Computed values

With HSE06, we obtain for CaFe2O4-type BaEr₂O₄ (remark: 4f levels left out) a calculated Eg^dir of 4.79 eV.